{"formula": "tetragonal SrTiO3", "sg": "I4/mcm", "case": "Y on Ti's site, charge -1, atom: O with 1 Ti at 1.85 Å, 1 Y at 2.14 Å and 4 Sr at 2.55 to 3.13 Å, 2.1 Å from the defect", "xc": "PBEsol ΔSCF on r2SCAN geometries", "remark": "such values missed their lab check", "O 1s binding energy shift with respect to the corresponding site in the pristine bulk [eV]": -0.05, "O 1s binding energy minus its site-averaged value in the defect-free lattice [eV]": -0.04}